{"formula": "Cu3Au-type PdCu3", "xc": "HSE06", "density of electronic states g(E) within roughly 0.2 eV on either side of the Fermi level [states/eV per atom]": 0.264, "avg. Fermi velocity vF [10⁵ m/s]": 10.01}
{"formula": "CsFe2P2", "sg": "I4/mmm, tetragonal", "xc": "PET-OMat-S (machine-learned potential)", "isotropic shear modulus μ (Hill approximation) [GPa]": 33.92, "polycrystalline Young's modulus (Hill) [GPa]": 81.67, "single-crystal elastic constant C11 [GPa]": 114.0, "single-crystal elastic constant C12 [GPa]": 26.34, "single-crystal elastic constant C13 [GPa]": 20.85, "single-crystal elastic constant C33 [GPa]": 65.23}
{"formula": "ordered Mg0.625Cd0.375", "sg": "Cmmm, orthorhombic", "xc": "BEEF-vdW", "remark": "doubtful: it includes the strain energy of another functional's geometry", "ΔHf [eV/atom]": -0.05}
{"formula": "Hf3Ge2SiN8", "sg": "R3m, rhombohedral", "xc": "PBEsol", "ΔHf [eV/atom]": -0.95}